At the PBE0-D3(BJ)//ωB97X-D3(BJ) level, the gas-phase ion-pair formation e⁻ + Me-amd → CH3NCNCH3⁺ + CH3⁻ + e⁻ (parent molecule: the neutral radical of the N,N'-dimethylacetamidinato ligand) (remark: not checked against measurements) shows a thermochemical threshold at 0 K of 9.81 eV. At the PBEsol ΔSCF on r²SCAN+rVV10 geometries level, a C atom (bonded to 3 H and C; one of 3 alike) of intact adsorbed GaEt3 on Si3N4(0001) (β phase, NH2: 6.0 nm⁻², NH: 6.0 nm⁻²) (adsorbate coverage of 0.67 per nm²) (remark: not checked against measurements) shows a carbon 1s core-electron binding energy shift (ΔCEBE) relative to the C site bonded to 3 H and one C in gaseous Ga(C2H5)3 of -1.89 eV. At the r²SCAN on r²SCAN+rVV10 geometries level, a C atom (in C6H18N3Sn; bonded to 3 H and N; one of 6 alike) of reacted Sn(NMe2)4 (split into C6H18N3Sn (on Si) and C2H6N (on Si)) on bare Si(100), with buckled dimers (p(2×2)) (coverage 0.85 per nm²) (remark: other products may be lower) shows a Bader effective charge of carbon in the ground state of 0.36 e, an atoms-in-molecules (AIM) charge on C with the core vacancy present and its charge counted of -0.81 e, a number of electrons gained by the adsorbate on core-hole formation from Bader analysis, which overestimates the charge transfer of 0.16 and a CLS_max − CLS_min for C 1s over like atoms (initial state) of 0.49 eV. At the LAK on r²SCAN geometries level, a Ga atom (bonded to 4 O; 3.09 Å from the defect) at an O vacancy holding two H (charge 0; as two H on metals; the missing O was bonded to 1 In, 1 Ga and 1 Zn; nearest metals Zn at 2.6 Å, In at 2.6 Å, Ga at 2.7 Å, Zn at 2.9 Å and Zn at 3.2 Å) in reduced-density amorphous InGaZnO4 (ρ = 5.53 g cm⁻³) (remark: such values missed their lab check; a learned potential made the glass) shows a C_Q (e²qQ/h) of ⁷¹Ga of 12.5 MHz. At the r²SCAN+rVV10 level, wurtzite AlN co-doped with Mg (8.33% of cation sites) and Hf (8.33% of cation sites) ((0001) layer biaxially strained by -1%, one quasi-random Al40Mg4Hf4N48 structure, one polar domain) (remark: not checked against measurements) shows a piezoelectric stress constant e33 of 1.68 C m⁻², a piezoelectric stress constant e31 of -0.71 C m⁻², a piezoelectric stress constant e15 of -0.38 C m⁻² and an effective piezoelectric stress coefficient e31,f of a clamped film of -1.31 C m⁻². According to HSE06, O vacancy near the amorphous Al2O3/amorphous InGaZnO4 interface (d = 5.1 Å from interface 1 into a-Al2O3, local coordination 4 × Al) (remark: one site in one model; a nearby site is lower; a lower state of another sort isn't counted; a lower structure may be missing; this method missed its lab check) has a spacing of the (q/q−1) and (q+1/q) charge transition levels, U_eff = ε(q/q−1) − ε(q+1/q), at q = +1 of -0.28 eV. According to r2SCAN, interstitial W in ZrN (space group Fm-3m) has a partial charge on tungsten from Bader analysis of 0.44 e, a local magnetic moment on W of 0.0 μB, a trace of the relaxation volume tensor of 26.3 Å³, a nearest W–N separation of 2.02 angstrom and a nearest W–Zr separation of 2.28 angstrom. At the optB88-vdW on rev-vdW-DF2 geometries level, an ordered monolayer of the phosphonic acid C12H24F3O3P (R-PO(OH)2 → RPO3H* + ½ H2, R = 12,12,12-trifluorododecyl) on W(110) (clean surface) (3.54 molecules per square nanometre, with 1 in the computational cell) (remark: not checked against measurements; noisy by about 0.05 eV) shows a φ (uncoated substrate) of 5.06 eV. According to transition-state theory on r²SCAN-D4//PBE0-D3(BJ), the gas-phase reaction Ge(hmds)2 + H2O → Ge(hmds)(OH) + SiMe3(NHSiMe3) (hmds: bis(trimethylsilyl)amido) (remark: not checked against measurements; the barrier from the reactants' complex may be much higher) has a log10 of the reaction frequency per molecule (s⁻¹) in 100 Pa of co-reactant at 200 °C of 1.6, a log10 of the reaction frequency per molecule (s⁻¹) in 100 Pa of co-reactant at 300 °C of 1.6 and a log10 of the reaction frequency per molecule (s⁻¹) in 100 Pa of co-reactant at 400 °C of 1.7. According to r2SCAN, an O atom (bonded to 1 Ga and 2 Zn; 2.84 Å from the defect) at an O vacancy holding one H (charge +1; as H on metal; the missing O was bonded to 2 Ga and 1 Zn; nearest metals Ga at 1.8 Å, Zn at 1.9 Å, Zn at 2.5 Å, Ga at 3.2 Å and Zn at 3.6 Å) in amorphous Ga-Zn mixed oxide with a molar Ga-to-Zn ratio of 1:2 (remark: not checked against measurements; a learned potential made the glass; includes a lasting rearrangement of the glass; without the cell's charged background, about 0.2 eV higher per unit of positive charge; with the core hole its sign may differ) has an initial-state chemical shift of the O 1s binding energy from its mean in the defect-free film of -0.41 eV and a change in the atom's initial-state O 1s binding energy on introducing the defect of 0.09 eV. According to PBEsol on r²SCAN+rVV10 geometries, Hf-substituted anatase TiO2 (1 Hf on Ti sites per 8 formula units) (epitaxial (001) film at 0% misfit strain, P-42m symmetry, axes referred to the undistorted anatase cell, a ≤ b) (remark: this method missed its lab check) has an electronic contribution to the permittivity along a of 6.50, a b-axis optical permittivity of 6.50 and an ε∞ along c of 5.91. At the transition-state theory with Eckart tunneling on ωB97M-V//ωB97X-D3(BJ) level, the gas-phase reaction Hf(CH3O)3Cp + cyclo[CH2SiH2CH2SiH2] → Hf(CH2SiH2CH2SiH2OCH3)(CH3O)2Cp (second reactant: a molecular model of a carbosilane ring of two Si; surface modeled: a low-k organosilicate) (remark: not checked against measurements) shows a log10 of the reaction efficiency k/k_coll at 100 °C in the high-pressure limit of -14.1, a log10 of the reaction efficiency k/k_coll at 200 °C in the high-pressure limit of -12.7, a log10 of the reaction efficiency k/k_coll at 300 °C in the high-pressure limit of -11.8 and a log10 of the reaction efficiency k/k_coll at 400 °C in the high-pressure limit of -11.1. At the rev-vdW-DF2//r²SCAN+rVV10 level, the reaction O-Ta(NMe2)4* + H → O-Ta(NMe2)3(NMeCH2)* + H2 (hydrogen abstraction by a radical; following O-H* + Ta(NMe2)5 → O-Ta(NMe2)4* + HNMe2; the grafted Ta is bonded to one O of the surface) on hydroxylated α-cristobalite SiO2(101) with 4.9 single silanols per nm² (1.63 nm² simulation cell) (remark: not checked against measurements) shows an activation barrier relative to the adsorbed state of -0.03 eV, a ΔETS with reactants at infinite separation as reference of -0.15 eV, a backward barrier from the adsorbed products of 0.84 eV and a ΔE‡_overall, largest rise from any state to a subsequent one, desorption step included of 0.03 eV. According to PBEsol on r²SCAN geometries, Cu-site Se at the energy barrier top for 1/2[1-10] shear on (110) in copper (Cu) (space group Fm-3m) (remark: not checked against measurements) has an E_seg at the site nearest the fault plane, negative for binding of -0.518 eV. According to RPBE, cluster of 3 Nb atoms on Ru(0001) (putative global minimum, unreacted with the surface) (remark: the same calculation in r2SCAN+rVV10 missed its lab check) has a per-atom dissociation energy of the supported cluster into isolated adatoms of -0.07 eV, an energy to remove one atom from the cluster as an isolated adatom of -0.05 eV, an E/atom above the bulk metal of 0.07 eV and an Eb/n relative to isolated gas-phase atoms (positive = bound) of 6.32 eV. According to LAK, half-Heusler SnAuMg (space group F-43m) (at the r2SCAN equilibrium geometry) has an average Fermi velocity of 11.5 ×10⁵ m/s. According to HISS, a-In-Zn-O (In:Zn = 1:1) containing an Cl_i defect (where at net charge -1 it sits as a chloride ion forming 2.33 Å, 2.61 Å and 2.72 Å Cl–Zn bonds, electron chemical potential at the CBM, referred to (1/2)Cl2) (remark: a learned potential made the glass; not checked against measurements; one site in one model) has an E^f (q = -1) of -0.87 eV. According to RPBE//rev-vdW-DF2, adsorbed SiH2N(C(CH3)(NCH3))(CH3) on the Si-terminated NiSi2(111) surface (remark: the same calculation in rev-vdW-DF2 missed its lab check) has a formation energy with CH4(g), NH3(g), SiH4(g) and H2(g) as reference species of 4.99 eV. At the rev-vdW-DF2 level, Mo(CH2CHCH2)4(g) + 6 O2(g) → Mo(s) + 12 CO(g) + 10 H2(g) (remark: this method missed its lab check, putting depositions too far uphill) shows a reaction energy (electronic) of -9.52 eV, a ΔG at 200 °C with each gas at 1 bar of -22.25 eV, a ΔG at 300 °C with each gas at 1 bar of -24.41 eV and a ΔG at 400 °C with each gas at 1 bar of -26.58 eV. According to RPBE//rev-vdW-DF2, the reaction CH3CH(CH3)NCCH2* → CH3CH(CH3)N* + CH2C* on Al/Ni-terminated NiAl(110) (remark: not checked against measurements) has an energy change of the surface reaction, each species adsorbed on its own of -0.21 eV. According to DD-r²SCAN + one-dimensional multiphonon theory with HSE06 coupling, the As(Ga) defect in alpha-gallium nitride (net magnetization 0 μB (q = +2), 1 μB (q = +1)) (remark: one charge is never the lowest (negative U); other routes probably dominate; such values missed their lab check badly, and real capture can be far faster) has a σp (direct multiphonon, 300 K, q = +1) of 1.3e-24 cm². According to scalar-relativistic MP2, the Cl + Mo system (two neutral atoms in free space) (lowest electronic state found, relative to the separated-atom limit) (remark: not checked against measurements) has an interatomic potential at 0.7 Å of 466.7 eV, an interatomic potential at 0.8 Å of 293.9 eV, an interatomic potential at 0.9 Å of 183.7 eV, an interatomic potential at 1 Å of 114.4 eV, an interatomic potential at 1.1 Å of 73.22 eV and an interatomic potential at 1.2 Å of 46.94 eV. According to r²SCAN+rVV10, the reaction O-H* + HfCl4 → O-HfCl3* + HCl (first ligand exchange) on hydroxylated monoclinic ZrO2(001) with 7.5 bridging OH/nm² (1.07 nm² simulation cell) (remark: the saddle covers only a later part of the step) has a q_Bader of the reacting H atom at the TS of 0.46 e, a q_Bader of the reacting Hf atom at the TS of 2.58 e and a q_Bader of the reacting Cl atom at the TS of -0.52 e. At the RPBE//rev-vdW-DF2 level, dissociation of adsorbed Al(CH3CH(CH2)CH3) into adsorbed Al and adsorbed CH3CH(CH2)CH3 on Al/Ir-terminated IrAl(110) (remark: this method puts whole depositions too far uphill) shows an energy change of the surface reaction, each species adsorbed on its own of 1.15 eV.